amorphous Ga-Zn oxide (Ga:Zn = 1:1), Zn atom (bonded to 4 O at 1.95 to 2.01 Å) (the lower in coupling of 2 such), defect-free, quenched sample 4 by r2SCAN (remark: such values missed their lab check; a learned potential made the glass; the sign means little, as η is near 1) -> ⁶⁷Zn NMR quadrupolar coupling parameter C_Q -13.1 MHz, asymmetry parameter η of the electric field gradient tensor 0.98
rutile titania, point defect Ir(Ti), charge +1, spin 1, about D2h symmetry, nucleus: O with 3 Ti at 1.94 to 1.98 Å, 3.56 Å from the atom with the most spin, mean of 4 alike by r2SCAN on HSE06 geometries (remark: in a test radical the isotropic part was over 25% off the all-electron value) -> isotropic part of the ¹⁷O hyperfine tensor -1.14 MHz, ¹⁷O anisotropic hfi parameter (A∥ − a)/2 -0.40 MHz
F-terminated wurtzite ZnO(10-10) with 11.9 F/nm², ligand transfer F* + MoO2Cl2 → Cl* + MoO2FCl, which hands Cl to a top Zn atom (originally bonded to 4 F and 1 O), lateral cell area of 1.34 nm² by RPBE//r2SCAN+rVV10 (remark: not checked against measurements; includes a rearrangement after desorption; other bonds change too; the surface is metastable, as it has a lower form) -> E_des of the gaseous product -1.23 eV
bare θ-TaN(0001), ending in Ta, C atom (in C4H12NSi; bonded to 3 H and N; C-N 1.47 Å) of reacted SiMe2(NMe2)2 (split into C4H12NSi (on Ta) and C2H6N (on Ta)), adsorbed at an areal density of 1.12/nm² by r2SCAN ΔSCF on r2SCAN+rVV10 geometries (remark: its lab check passed, but had no case like this; the surface is metastable, as it has a lower form; other products may be lower) -> C 1s core-level binding energy relative to E_F (calibrated against one experimental peak) 285.59 eV